Calculated properties

Crystal, Symmetry, Case, Functional, Result
U₃RuRh₂Sn₃, "P6̄, #174", biaxially strained by +1% in the (0001) plane, GGA-PBEsol, net magnetization 0.61 μB per atom
SrCuO2, Cmmm, -, SevenNet-l3i5 (machine-learned potential), lowest optical-branch frequency at the BZ center (negative for an imaginary mode) 92.53 cm^-1